First-principles data

Q: What does r2SCAN with HSE06 band edges give for the point defect Cr(i) in B-Ta2O5?
A: The (+1/0) charge transition level above the VBM is 4.29 eV and the (+1/0) charge transition level below the CBM is 0.40 eV.

Task: estimate the r2SCAN+U result for Cs2Cu3IrF12 (space group #166).
Answer: iridium electric field gradient (Vzz) -47.1 ×10²¹ V/m², EFG asymmetry (Ir) 0.04, absolute value of eQV_zz/h at the iridium nucleus 929 MHz and highest nuclear quadrupole resonance frequency of iridium 465 MHz